DFT results

We ran PET-OMAD-S (machine-learned potential) on La₂Pt₂CuAuZn₄ (space group P4̄m2, no. 115) (+0.75% uniaxial deformation along [110]) and found that its strain energy is 0.130 meV per atom and its applied uniaxial stress (σ > 0 for tension) is 0.283 GPa.

We ran r2SCAN on In₃Ga₄BSb₈ (space group P3m1, no. 156) (+2.4% uniaxial deformation along [112̄0]) and found that its strain energy is 3.590 meV per atom and its applied uniaxial stress (σ > 0 for tension) is 1.602 GPa.

We ran HSE06+D3 on C₄H₉N (space group P2₁/c, no. 14) ([100]–[010] shear strain: +4.5%) and found that its strain energy is 0.345 meV per atom and its shear stress component is 0.296 GPa.

We ran MACE-MPA-0 (machine-learned potential) on UIrSi (space group Pnma) (+0.5% biaxial strain in the (001) plane) and found that its strain energy is 0.413 meV per atom and its average in-plane stress (σ_xx + σ_yy)/2 (tensile > 0) is 0.723 GPa.

When MgHg₃S₄ (space group R3m, no. 160) (+0.8% isotropic strain within the (0001) plane) is calculated with BLYP+D3(BJ), the strain energy is 0.864 meV per atom and the average in-plane stress (σ_xx + σ_yy)/2 (tensile > 0) is 0.665 GPa.

When graphite (C) (space group P6₃/mmc, no. 194) ([112̄0]–[0001] shear strain: +4.5%) is calculated with rVV10, the strain energy is 0.239 meV per atom and the shear stress component is 0.194 GPa.

We ran r2SCAN on Ga₂PAs (space group Cm, no. 8) (+3% isotropic strain within the (010) plane) and found that its strain energy is 20.55 meV per atom and its average in-plane stress (σ_xx + σ_yy)/2 (tensile > 0) is 4.902 GPa.

We ran MACE-MPA-0 (machine-learned potential) on SrLaRu2Ge2 (space group P4mm) (+6.75% shear strain between [100] and [001]) and found that its strain energy is 8.433 meV per atom and its shear stress component is 1.705 GPa.

We ran r2SCAN on KBe₂F₅ (space group C2, no. 5) (+0.5% uniaxial deformation along [001]) and found that its strain energy is -0.064 meV per atom and its applied uniaxial stress (σ > 0 for tension) is 0.108 GPa.

We ran MACE-MPA-0+D3(BJ) (machine-learned potential) on Ge2N2O (space group Cmc21) (+3.38% shear strain between [100] and [010]) and found that its strain energy is 1.650 meV per atom and its shear stress component is 1.154 GPa.

We ran HSE06 on CoCuAuNi2 (space group P4mm) (+1.6% biaxial strain in the (001) plane) (remark: doubtful) and found that its strain energy is -17.02 meV per atom and its average in-plane stress (σ_xx + σ_yy)/2 (tensile > 0) is 0.450 GPa.

When AgGaP₂Se₆ (space group P3̄1c, no. 163) (+0.5% isotropic strain within the (0001) plane) is calculated with r2SCAN+D3(BJ), the strain energy is 0.419 meV per atom and the average in-plane stress (σ_xx + σ_yy)/2 (tensile > 0) is 0.669 GPa.

When Ti₂Ta₅ (space group I4/mmm, no. 139) (-3.6% isotropic strain within the (100) plane) is calculated with PET-OMAD-S (machine-learned potential), the strain energy is 19.71 meV per atom and the average in-plane stress (σ_xx + σ_yy)/2 (tensile > 0) is -5.950 GPa.

We ran PET-OMAD-S (machine-learned potential) on Mg₂HfPb (space group P4/mmm, no. 123) ([100]–[001] shear strain: +2.25%) and found that its strain energy is 1.426 meV per atom and its shear stress component is 0.950 GPa.

We ran PET-OMat-S (machine-learned potential) on CaCoNiGe₂ (space group I4̄m2, no. 119) (-3% (001) biaxial strain, out-of-plane dimension fixed) and found that its strain energy is 17.76 meV per atom and its average in-plane stress (σ_xx + σ_yy)/2 (tensile > 0) is -6.200 GPa.

We ran PBEsol+D3(BJ) on Ba2Si3O8 (space group P21) (-0.75% biaxial strain in the (001) plane) and found that its strain energy is 0.595 meV per atom and its average in-plane stress (σ_xx + σ_yy)/2 (tensile > 0) is -0.861 GPa.